Formula & Symmetry & System & Theory & Volume [Å^3/atom] \\
\hline
InAlGa2O6 & R3 & uniaxially strained by +1% along [1-100] & PET-MAD-S 1.6+D3(BJ) (machine-learned potential) & 10.0 \\